Simulation summary

DFT-PBEsol gives ordered Ga0.6Al0.4As0.8Sb0.2 [R3m, #160] ((0001) biaxial strain, ε = -0.8%) a calculated bandgap energy of 0.00 eV.

GLLB-SC gives TeCl2 [P42/mnm] a calculated bandgap energy of 1.96 eV.